Calculated properties

Ruddlesden-Popper Sr3Ti2O7 with 2 La for Sr and 2 Sc for Ti in 2 formula units, lowest arrangement found, stress-free, space group P-1, the ideal Ruddlesden-Popper cell's axes a ≤ b by PBEsol on r2SCAN+rVV10 geometries (remark: not checked against measurements) => mean Z*_aa(Sr) 2.48 e, mean Born charge of strontium in the b direction 2.50 e, ⟨Z*_cc⟩ of Sr 2.59 e, mean Z*_aa(La) 3.81 e, mean Born charge of lanthanum in the b direction 3.83 e, ⟨Z*_cc⟩ of La 4.44 e
Ruddlesden-Popper Sr3Ti2O7, (001) film at -2% biaxial strain, space group Ccce, the ideal Ruddlesden-Popper cell's axes a ≤ b by PBEsol on r2SCAN+rVV10 geometries (remark: not checked against measurements) => mean Z*_aa(Sr) 2.45 e, mean Born charge of strontium in the b direction 2.45 e, ⟨Z*_cc⟩ of Sr 2.68 e, mean Z*_aa(Ti) 7.29 e, mean Born charge of titanium in the b direction 7.29 e, ⟨Z*_cc⟩ of Ti 5.58 e
perovskite-type SrHfO3 with 1 Hf atom and 2 O atoms removed from a cell of 8 formula units, lowest arrangement found, stress-free, space group P1, pseudocubic axes a ≤ b ≤ c by PBEsol on r2SCAN+rVV10 geometries (remark: not checked against measurements) => mean Z*_aa(Sr) 2.50 e, mean Born charge of strontium in the b direction 2.53 e, ⟨Z*_cc⟩ of Sr 2.42 e, mean Z*_aa(Hf) 5.10 e, mean Born charge of hafnium in the b direction 5.03 e, ⟨Z*_cc⟩ of Hf 5.35 e
SrHfO3 in its perovskite form, (111) film at +2% biaxial strain, space group P21/c, pseudocubic axes a ≤ b ≤ c by PBEsol on r2SCAN+rVV10 geometries (remark: not checked against measurements) => mean Z*_aa(Sr) 2.52 e, mean Born charge of strontium in the b direction 2.52 e, ⟨Z*_cc⟩ of Sr 2.48 e, mean Z*_aa(Hf) 5.72 e, mean Born charge of hafnium in the b direction 5.72 e, ⟨Z*_cc⟩ of Hf 5.73 e
SrZrO3 in its perovskite form, (110) film at +2% biaxial strain, space group Pnma, pseudocubic axes a ≤ b by PBEsol on r2SCAN+rVV10 geometries (remark: not checked against measurements) => mean Z*_aa(Sr) 2.50 e, mean Born charge of strontium in the b direction 2.50 e, ⟨Z*_cc⟩ of Sr 2.47 e, mean Z*_aa(Zr) 5.98 e, mean Born charge of zirconium in the b direction 5.98 e, ⟨Z*_cc⟩ of Zr 5.88 e
perovskite SrTiO3 with 4 Sr replaced by Ca in a supercell of 8 formula units, one quasi-random cell, (001) film at +3% biaxial strain, space group Pm, pseudocubic axes a ≤ b by PBEsol on r2SCAN+rVV10 geometries (remark: not checked against measurements; for one orientation of the dopants) => mean Z*_aa(Sr) 2.67 e, mean Born charge of strontium in the b direction 2.59 e, ⟨Z*_cc⟩ of Sr 2.44 e, mean Z*_aa(Ca) 2.50 e, mean Born charge of calcium in the b direction 2.58 e, ⟨Z*_cc⟩ of Ca 2.53 e
perovskite SrHfO3 with 1 Ga for Hf and 1 Nb for Hf in 8 formula units, lowest arrangement found, stress-free, space group P-1, pseudocubic axes a ≤ b ≤ c by PBEsol on r2SCAN+rVV10 geometries (remark: not checked against measurements) => mean Z*_aa(Sr) 2.54 e, mean Born charge of strontium in the b direction 2.55 e, ⟨Z*_cc⟩ of Sr 2.51 e, mean Z*_aa(Hf) 5.76 e, mean Born charge of hafnium in the b direction 5.75 e, ⟨Z*_cc⟩ of Hf 5.73 e
perovskite SrTiO3 supercell of 4 formula units with 1 Ti replaced by Zn and 1 O removed, lowest arrangement found, stress-free, space group Cm, pseudocubic axes a ≤ b ≤ c by PBEsol on r2SCAN+rVV10 geometries (remark: not checked against measurements; its symmetry isn't settled) => mean Z*_aa(Sr) 2.44 e, mean Born charge of strontium in the b direction 2.48 e, ⟨Z*_cc⟩ of Sr 2.62 e, mean Z*_aa(Ti) 6.31 e, mean Born charge of titanium in the b direction 6.11 e, ⟨Z*_cc⟩ of Ti 5.65 e
perovskite SrTiO3 with 4 Sr replaced by Ba in a supercell of 8 formula units, one quasi-random cell, (001) film clamped to the lattice of SrVO3, space group P42mc, pseudocubic axes a ≤ b by PBEsol on r2SCAN+rVV10 geometries (remark: not checked against measurements; for one orientation of the dopants) => mean Z*_aa(Sr) 2.58 e, mean Born charge of strontium in the b direction 2.58 e, ⟨Z*_cc⟩ of Sr 2.67 e, mean Z*_aa(Ba) 2.70 e, mean Born charge of barium in the b direction 2.70 e, ⟨Z*_cc⟩ of Ba 2.97 e
SrHfO3 (perovskite, 8 f.u.) with 1 Al-for-Hf and 1 Ta-for-Hf substitutions, lowest arrangement found, stress-free, space group P-1, pseudocubic axes a ≤ b ≤ c by PBEsol on r2SCAN+rVV10 geometries (remark: not checked against measurements) => mean Z*_aa(Sr) 2.55 e, mean Born charge of strontium in the b direction 2.55 e, ⟨Z*_cc⟩ of Sr 2.53 e, mean Z*_aa(Hf) 5.67 e, mean Born charge of hafnium in the b direction 5.67 e, ⟨Z*_cc⟩ of Hf 5.75 e
SrTiO3 in its perovskite form, (111) film at +0.5% biaxial strain, space group Cc, pseudocubic axes a ≤ b ≤ c by PBEsol on r2SCAN+rVV10 geometries (remark: not checked against measurements; its symmetry isn't settled) => mean Z*_aa(Sr) 2.54 e, mean Born charge of strontium in the b direction 2.55 e, ⟨Z*_cc⟩ of Sr 2.55 e, mean Z*_aa(Ti) 7.01 e, mean Born charge of titanium in the b direction 7.04 e, ⟨Z*_cc⟩ of Ti 7.04 e
Ruddlesden-Popper Sr3Ti2O7 with 1 Zr for Ti in 2 formula units, stress-free, space group C2, the ideal Ruddlesden-Popper cell's axes a ≤ b by PBEsol on r2SCAN+rVV10 geometries (remark: not checked against measurements) => mean Z*_aa(Sr) 2.42 e, mean Born charge of strontium in the b direction 2.42 e, ⟨Z*_cc⟩ of Sr 2.71 e, mean Z*_aa(Zr) 6.43 e, mean Born charge of zirconium in the b direction 6.44 e, ⟨Z*_cc⟩ of Zr 5.53 e